Task: estimate the HSE06 hybrid DFT result for a W dopant on a Hf site in ferroelectric orthorhombic HfO2 (charge -2, spin 1, about C1 symmetry, nucleus: Hf with 7 O at 2.04 to 2.30 Å and 1 W at 2.88 Å, 2.88 Å from the atom with the most spin) (remark: hardly checked against measurements for such a metal; this charge is never the stable one; the electron may be partly the host's own; the isotropic part lacks core polarization).
Answer: ¹⁷⁷Hf Fermi contact hyperfine interaction -9.38 MHz and ¹⁷⁷Hf anisotropic hyperfine parameter b (A∥ = a + 2b) -0.94 MHz